Simulation summary

r2SCAN+rVV10 predicts that the reaction N-H* + Al(OiPr)3 → N-Al(OiPr)2* + iPrOH (first ligand exchange) on β-Si3N4(0001) functionalized with 6.0 NH2 and 6.0 NH per square nanometer (1.50 nm² supercell) (remark: charges from the smooth valence density) has a net Bader charge of the reacting N at the TS of -1.90 e, a net Bader charge of the reacting H at the TS of 0.57 e, a net Bader charge of the reacting Al at the TS of 2.46 e and a net Bader charge of the reacting O at the TS of -1.31 e. r2SCAN+rVV10 gives the reaction H2O(g) → OH* + H* (dissociative adsorption; OH goes to the In atom and H to the N atom) at two bonded surface atoms (bare In and bare N) on clean InN(11-20) (1.40 nm² cell) a Bader charge on the reacting N atom in the transition state of -1.52 e, a Bader charge on the reacting In atom in the transition state of 1.58 e, a Bader charge on the reacting O atom in the transition state of -1.20 e and a Bader charge on the reacting H atom in the transition state of 0.56 e. r2SCAN+rVV10 gives the reaction NH3 → NH2* + H* (dissociative adsorption) on bare Cu(100) (1.01 nm² cell) a Bader charge on the reacting N atom in the transition state of -1.10 e and a Bader charge on the reacting H atom in the transition state of 0.02 e. r2SCAN+rVV10 gives the reaction NH3 → NH2* + H* (dissociative adsorption) on clean Co(0001) (0.84 nm² surface cell) a Bader charge on the reacting N atom in the transition state of -1.14 e and a Bader charge on the reacting H atom in the transition state of 0.05 e.